Task: estimate the PET-OMat-S (machine-learned potential) result for Mn3Cr5 (Im-3m).
Answer: volume 11 Å³ per atom

Q: What does hybrid DFT (HSE06) give for Pd5Zn (C2/m, No. 12)?
A: The density of states within about 0.2 eV of the Fermi level is 0.790 states/eV per atom.

Task: estimate the HSEsol+SOC result for Mo4WAl (C2/m, No. 12) ((001)-plane biaxial strain: +2%).
Answer: computed band gap 0.0 eV

Q: What does HSEsol give for GePBr (P63mc) (at 3 GPa)?
A: The computed smallest direct gap is 1.404 eV.